When tetragonal lanthanum palladium copper antimonide (La2PdCuSb4) in P-4m2 (biaxially strained by -3% in the (001) plane) is calculated with PBEsol, the V/N is 23.9 A^3/atom.
We ran PBE on B1 lithium chloride and found that its total (electronic + ionic) dielectric constant is 14.9. When LiCl (Fm-3m) is measured, the static permittivity is 11.95.
When CuZr in Pm-3m (+0.5% uniaxial strain along [110]) is calculated with SevenNet-0 (machine-learned potential), the V/N is 17.5 A^3/atom.
We ran GFN1-xTB (tight binding) on rhombohedral ordered AlP0.5As0.5 in R3m (biaxially strained by +0.5% in the (0001) plane) and found that its V/N is 21.6 A^3/atom.
We ran PBE on monoclinic ordered Ge0.625Si0.375 in Cm and found that its a is 27.16 angstrom, its b is 3.983 angstrom, its cell parameter along the c axis is 6.883 angstrom, its ρ is 4.126 g/cm³, its average distance from each atom to its closest neighbor is 2.425 angstrom and its β (conventional cell) is 104.7 deg.
When ZnMn2O4 in I41/amd (-2.4% uniaxial strain along [001]) is calculated with PBEsol (remark: not the ground state), the net magnetization is 1.14 μB/atom.
When cubic perovskite calcium titanate is calculated with B3LYP, the calculated direct band gap is 4.108 eV. Experimentally, CaTiO3 (orthorhombic perovskite, Pnma) has a smallest direct gap of 3.5 eV (Gamma-Gamma, approximate).
When tetragonal ordered HgS0.6Te0.4 in I-4m2 is calculated with Stillinger-Weber (force field), the Voigt–Reuss–Hill shear modulus is 16.86 GPa, the modulus of elasticity (Hill average) is 45.78 GPa, the c11 is 70.94 GPa, the c12 is 39.03 GPa, the c13 is 47.32 GPa and the c33 is 74.46 GPa.
We ran PET-OMat-S (machine-learned potential) on rhombohedral GeBiSbSe4 in R3m (biaxially strained by +1.5% in the (0001) plane) (remark: doubtful: it relaxed to a cell whose proportions differ from the given one's by over 8%) and found that its V/N is 26.0 A^3/atom.
When TaNbC in P2/m is calculated with r²SCAN, the density of states N(E) averaged over approximately EF ± 0.4 eV is 0.316 states/eV per atom.
We ran mBJ on marcasite-type iron diselenide in Pnnm (remark: doubtful: the k-points may have missed a band edge, or a crossing of bands) and found that its calculated band-gap energy is 1.12 eV. In experiments on it, the band gap is 0.9 eV.
When hexagonal TaWSe2Te2 in P-6m2 (uniaxial strain ∥ [1-100]: -2%) is calculated with rev-vdW-DF2, the V/N is 23.4 A^3/atom.